First-principles data

We ran PBE+D3(BJ) on MoWS<sub>4</sub> (C2/m) ((100) in-plane biaxial strain of +0.5%) and found that its harmonic mean of the directional hole effective masses is 0.665 m_e, its ΔE vs. the undeformed cell is 0.683 meV/atom and its average in-plane normal stress (+ tensile, − compressive) is 1.435 GPa.

When Na2TaNbO6 (P4/mmm) (-4.5% uniaxial strain along [100], other dimensions held) is calculated with DFT-PBEsol (remark: doubtful), the harmonic mean of the directional hole effective masses is 1.587 m_e.

We ran DFT-PBEsol on HfZr<sub>4</sub>O<sub>10</sub> (I4/mmm) ((001) in-plane biaxial strain of -2.25%) and found that its harmonic mean of the directional hole effective masses is 0.724 m_e, its ΔE vs. the undeformed cell is 22.90 meV/atom and its average in-plane normal stress (+ tensile, − compressive) is -15.19 GPa.

We ran DFT-PBEsol on BaK<sub>2</sub>S<sub>2</sub> (P-3m1) (-0.5% [11-20] uniaxial strain) (remark: doubtful) and found that its harmonic mean of the directional hole effective masses is 2.485 m_e.